{"compound": "Li2YScSe3S", "space_group": "Pm", "method": "PBEsol", "remark": "doubtful", "mean electron mass [electron masses]": 0.47}
{"compound": "BaMg2AsBi", "space_group": "P3m1", "method": "PBEsol", "mean electron mass [electron masses]": 0.09}
{"compound": "In4Se3S3", "space_group": "Cm", "method": "r2SCAN+D3(BJ)", "remark": "doubtful", "mean electron mass [electron masses]": 0.44}
{"compound": "Mg2ZnC3N6", "space_group": "C2/m", "method": "LDA", "mean electron mass [electron masses]": 0.93}
{"compound": "CeSnO4", "space_group": "P4/nmm", "system": "2 + 2 superlattice", "method": "r2SCAN", "mean electron mass [electron masses]": 0.34}
{"compound": "ordered K0.8Li0.2I", "space_group": "R-3m", "method": "EV93", "mean electron mass [electron masses]": 0.37}
{"compound": "ordered In0.4Ga0.6P0.4As0.6", "space_group": "R3m", "method": "HSE06", "mean electron mass [electron masses]": 0.06}
{"compound": "Tl2TeS4", "space_group": "I4/m", "method": "PBEsol", "mean electron mass [electron masses]": 0.32}
{"compound": "Ca2AlSbO6", "space_group": "C2/m", "method": "PBEsol", "mean electron mass [electron masses]": 0.48}
{"compound": "K2PbCl6", "space_group": "P-3m1", "method": "mBEEF", "mean electron mass [electron masses]": 0.61}
{"compound": "Tl2SeI4", "space_group": "I4/mmm", "method": "LDA (VWN)", "mean electron mass [electron masses]": 0.43}
{"compound": "SrCa2NSb", "space_group": "P4/mmm", "method": "HSE06", "mean electron mass [electron masses]": 0.20}
{"compound": "Ba2CdWO6", "space_group": "I4/m", "method": "MS-PBEl", "remark": "doubtful", "mean electron mass [electron masses]": 1.98}
{"compound": "Ba2SnPbO6", "space_group": "R3", "method": "PBEsol", "mean electron mass [electron masses]": 0.44}
{"compound": "Ga5P4As", "space_group": "R3m", "method": "PBEsol", "remark": "doubtful", "mean electron mass [electron masses]": 0.32}
{"compound": "TeSe3O", "space_group": "P1", "method": "r2SCAN+D3(BJ)-ATM", "mean electron mass [electron masses]": 1.12}